Crystal  Symmetry  System  Method  Remark  Result
Co2Sc  No. 227  Zr atom occupying a Sc lattice site (Zr_Sc), dopant: Zr, 25%  DFT-PBE  -  lattice parameter along the a axis 6.893 angstrom; average of the 16 shortest interatomic distances from the doping site 2.891 angstrom; per-atom volume change ΔV/V0 0.089 %
MgAl  P2/m  (001) surface, 7.6 Å film  EAM (force field)  -  γ_surf 0.61 J/m2
AlInO3  No. 161  -  DFT-PBEsol  doubtful  hole eff. mass (directional harmonic avg.) 2.666 m_0
Ni3Co3Sb2  No. 99  -  PET-OMat-S (machine-learned potential)  -  formation enthalpy -0.04 eV atom⁻¹
ZnCd2Mg2Te5  No. 8  neutral vacant Te site (Va_Te) (next to 1 Cd, 2 Mg and 1 Zn), 30-atom supercell, referenced to the pure elements  PBEsol+D3  doubtful: it includes the strain energy of another functional's geometry  defect formation energy 3.14 eV
BiSbSe3  No. 160  2D sheet, 3 layers thick  GLLB-SC  -  computed band gap Eg 0.59 eV
Li4Au2GaPb  R3m  Sn substituting for Pb, 1 in 4  DFT-PBE  -  lattice parameter along the a axis 4.548 angstrom; cell length c 22.62 angstrom; average of the 14 shortest interatomic distances from the doping site 3.002 angstrom; per-atom volume change ΔV/V0 -1.112 %
ordered Hf0.5Zr0.5O2  No. 119  (100) surface plane, 4.0 Å thick  HSE06@PBE  -  computed band gap Eg 6.33 eV
monoclinic AlGaO3  -  (100) surface plane, 11.7 Å thick  HSE06@PBE  -  EA 3.18 eV
ordered Ge0.875Si0.125  No. 146  neutral vacant Ge site (Va_Ge) (site 2 of 3), Ge-rich environment, 32 atoms per supercell  DFT (r2SCAN)  doubtful: it includes the strain energy of another functional's geometry  defect formation energy 1.38 eV
Pt4Si3Ge  Pm  -  DFT-PBEsol  -  density 12.78 g/cm³; ⟨dNN⟩ 2.429 angstrom; lattice parameter along the a axis 5.629 angstrom; b-axis length 3.629 angstrom; cell length c 5.959 angstrom; β angle of the conventional unit cell 90.19 °
MnCdBr2Cl2  -  2D sheet  DFT-PBE  -  valence band maximum below the vacuum level 6.10 eV
Cd2ZnSTe2  Cm  (010) surface, 8.8 Å film  DFT (LDA)  -  EA 4.32 eV
AlZnScO4  No. 160  Cu atom occupying a Zn lattice site (Cu_Zn), site fraction 1/4  PET-OMat-S+D3(BJ) (machine-learned potential)  -  energy of substitution 2.66 eV
magnesium telluride  No. 225  (001) surface plane, 14.9 Å thick  TPSS  doubtful: it includes the strain energy of another functional's geometry  γ_surf 0.27 J/m2
CsCNS  No. 62  (100) surface plane, 15.9 Å thick  DFT-PBEsol  -  γ_surf 0.11 J/m2
Al2In3P3As2  No. 160  (11-20) surface plane, 4.1 Å thick  DFT-PBE  -  valence band maximum below the vacuum level 5.51 eV
ordered MoSe0.5Te1.5  No. 156  Bi atom occupying a Te lattice site (Bi_Te) (site 3 of 3), site fraction 1/12  rVV10  -  computed largest energy gap near the Fermi level 0.269 eV; computed E_LUMO − E_HOMO 0.000 eV
TiVSi2  No. 65  -  DFT-PBEsol  -  mean Fermi velocity ⟨vF⟩ 3.287 10⁵ m/s
CoFe  Cmmm  (010) surface, 8.1 Å film  DFT-PBE  -  γ_surf 2.26 J/m2
HfSiO4  Cmmm  (010) surface, 16.4 Å film  rSCAN  -  computed lowest direct bandgap 1.994 eV
Al6NbTi  No. 12  (010) surface plane, 7.7 Å thick  DFT-PBE  -  ⟨dNN⟩ 2.698 angstrom; z_max − z_min of the slab's atomic positions 5.832 angstrom; shortest interatomic distance 2.668 angstrom
TaTiHfN3  No. 156  (11-20) surface plane, 6.1 Å thick  DFT (r2SCAN)  -  computed band gap Eg 0.00 eV
ZnMgCd2S2Se2  No. 42  -  DFT-PBEsol  -  formation enthalpy -0.79 eV atom⁻¹
RbCsFCl  No. 99  (110) surface plane, 6.3 Å thick  HSE03  -  valence band maximum below the vacuum level 6.61 eV
sodium borohydride  No. 137  (001) surface plane, 5.8 Å thick  DFT (r2SCAN)  -  valence band maximum below the vacuum level 7.12 eV
Ge5Si  No. 8  neutral vacant Ge site (Va_Ge) (next to 4 Ge), (001) biaxial strain ε = +1%, 30-atom cell, Si-rich limit  DFT-PBEsol  doubtful  defect formation energy 2.60 eV
MnCa3O4  No. 12  Sc atom occupying a Ca lattice site (Sc_Ca) (site 1 of 2), 16.7% scandium-substituted, +0.5% equibiaxial strain in (010) ∥ cubic {110}  DFT-PBEsol  -  lattice parameter along the a axis 10.98 angstrom; b-axis length 3.239 angstrom; cell length c 5.771 angstrom; average of the 6 shortest interatomic distances from the doping site 2.204 angstrom; per-atom volume change ΔV/V0 -1.947 %
Cr4SO3Br4  -  2D sheet  DFT (LDA)  -  net spin moment 1.00 Bohr magnetons per atom
NbZr2C2N  No. 164  Mo atom occupying a Nb lattice site (Mo_Nb), site fraction 1/4  r²SCAN+SOC  -  N(E) within ~0.4 eV of EF 0.237 states/eV per atom
W2TaN3  No. 187  neutral Ta-on-W antisite (Ta_W), 24-atom supercell  DFT-PBE  -  N(E) within ~0.4 eV of EF 0.420 states/eV per atom
tetragonal rutile tin dioxide  -  (001) surface plane, 4.8 Å thick  rigid-ion Morse (force field)  -  γ_surf 2.68 J/m2